Simulation summary

1. Ag2ZnPbTe4 (silver zinc lead telluride) (space group I-42m): DFT (r2SCAN) E_f -0.2 eV/atom
2. K2Te (space group P4/nmm): PET-OMAD-S (machine-learned potential) E_f -1.0 eV/atom
3. CoBa2I6 (cobalt barium iodide) (space group C2/m): rVV10 E_f -1.5 eV/atom
4. Ag2HgCl2Br2 (space group C2): DFT (r2SCAN) E_f -0.6 eV/atom
5. CrPdFe4 (space group F-43m): PET-OMat-S (machine-learned potential) E_f 0.0 eV/atom
6. Ba2CN2Cl2 (space group C2/m): DFT (PBEsol) E_f -1.7 eV/atom
7. La2InSi (lanthanum indium silicide) (space group Fm-3m): rMS-RPBEl E_f -0.4 eV/atom
8. Nb3WO8 (niobium tungsten oxide) (space group R3m): r2SCAN+D3(BJ) E_f -2.3 eV/atom
9. Li3SbSe2Te2 (space group Cmm2): MACE-MPA-0 (machine-learned potential) E_f -0.6 eV/atom
10. TaTiGe2Si2 (space group C2/m): DFT (PBEsol) E_f -0.4 eV/atom
11. Ge2S3 (space group C2/m): TM (remark: doubtful: it includes the strain energy of another functional's geometry) E_f -0.3 eV/atom
12. Fe6GaGe (iron gallium germanide) (space group P4/mmm): MACE-MPA-0 (machine-learned potential) E_f -0.1 eV/atom